Simulation summary

* TiN(100) (bare) vs. a-Si3N4 (NH2: 4.3 nm⁻², NH: 4.3 nm⁻²), initial uptake of (2,4-dimethylpentadienyl)(ethylcyclopentadienyl)ruthenium after the inhibitor acetic acid (100 Pa; a full layer wherever it stays), partial pressure of the precursor: 10 Pa: transition-state theory on r2SCAN+rVV10 (no better than guessing on published processes) (remark: this method missed its lab check on sticking probabilities; first steps on ideal surfaces, not a film's selectivity; one patch of a glass that a learned potential made; the slab has a lower form; this approach missed its lab check on selectivity; uptake on Si3N4 is rough; uptake on TiN(100) may be too low) log10 of the uptake rate on TiN(100) over that on Si3N4 (150 °C) -36.8, log10 of the uptake rate on TiN(100) over that on Si3N4 (250 °C) -29.9, log10 of the uptake rate on TiN(100) over that on Si3N4 (350 °C) -25.2